[DFT (r2SCAN)] Sr2Pd3Ge (R-3m), neutral palladium vacancy (V(Pd)), 24-atom supercell: DOS within ~0.4 eV of E_F = 0.386 states/eV per atom
[HSE06+D3(BJ)] NbSn3S7Se (P3m1), arsenic replacing selenium (As(Se)), site fraction 1/4: DOS within ~0.4 eV of E_F = 0.136 states/eV per atom
[DFT (r2SCAN)] Pt3Ag (I4/mmm): DOS within ~0.4 eV of E_F = 1.036 states/eV per atom
[DFT (r2SCAN)] TiNb2Mo4Al (C2/m) (remark: doubtful: the average over energy may be far from the value at the Fermi level itself, and can even change the other way): DOS within ~0.4 eV of E_F = 0.923 states/eV per atom
[DFT-PBEsol] MgZnRhO4 (Imma): DOS within ~0.4 eV of E_F = 0.556 states/eV per atom, spin polarization near the Fermi level = -22.75 %, largest atomic spin magnetic moment = 0.361 Bohr magnetons
[hybrid DFT (HSE06)] HfCo6Si6 (P6/mmm): DOS within ~0.4 eV of E_F = 0.320 states/eV per atom
[r2SCAN+SOC] Mg3Ir2RhSn3 (P-62m), neutral rhodium self-interstitial (Rh(i)), 27-atom supercell: DOS within ~0.4 eV of E_F = 0.436 states/eV per atom
[hybrid DFT (HSE06)] CoPdNi2Te6 (R3), copper replacing nickel (Cu(Ni)) (next to 1 Pd and 6 Te), site fraction 1/6: DOS within ~0.4 eV of E_F = 0.419 states/eV per atom
[r2SCAN+SOC] SrMgIn3 (I-4m2), Pb substituting for In (5-fold site), 1 in 15: DOS within ~0.4 eV of E_F = 0.276 states/eV per atom
[r2SCAN+rVV10] Mg2Ir5GaB2 (P4/mbm): DOS within ~0.4 eV of E_F = 0.263 states/eV per atom
[SCAN+rVV10] Ca4Al3Si (Pmm2), neutral aluminum antisite on the silicon site (Al(Si)), 32-atom supercell: DOS within ~0.4 eV of E_F = 0.575 states/eV per atom
[r2SCAN+D3(BJ)] Hf3TaS4Se4 (Cm), neutral selenium vacancy (V(Se)) (site 4 of 4), 24-atom supercell: DOS within ~0.4 eV of E_F = 0.417 states/eV per atom
[HSE06+D3(BJ)] W2TiMoS8 (P3m1), bismuth replacing molybdenum (Bi(Mo)), site fraction 1/4: DOS within ~0.4 eV of E_F = 0.167 states/eV per atom
[optB88-vdW] nickel nitride (Ni3N) (P6_322): DOS within ~0.4 eV of E_F = 0.712 states/eV per atom
[r2SCAN+SOC] Mg2Rh2Zn (P4/mbm), neutral magnesium antisite on the zinc site (Mg(Zn)), 40-atom supercell: DOS within ~0.4 eV of E_F = 0.506 states/eV per atom
[HSEsol] IrAg2Zn5 (C2/m), neutral nitrogen in an interstitial position (N(i)), 32-atom supercell: DOS within ~0.4 eV of E_F = 0.225 states/eV per atom